{"compound": "Co at the Σ3(112)[1-10] symmetric tilt GB in fcc Rh", "system": "on Rh sites, solute coverage 5.65 atoms/nm²", "method": "DFT-LDA", "magnetic moment of the Co solute [μB]": 1.38}